Formula  Space group  System  Method  Remark  Surface energy [J/m2]
(0 1 0) TiSiO4 surface  Cmmm  12.7 Å film  GGA-PBEsol  doubtful: it includes the strain energy of another functional's geometry  1.19
(0 1 0) Al3Ag2Co2 surface  Cm  7.1 Å film  SCAN  doubtful: it includes the strain energy of another functional's geometry  1.90
(0 1 0) NiPtGeSi surface  P21/m  5.4 Å film  GGA-PBE  -  1.35
Au2AgSn  Cmcm  (110) surface, 10.2 Å film  LDA (VWN)  doubtful: it includes the strain energy of another functional's geometry  1.03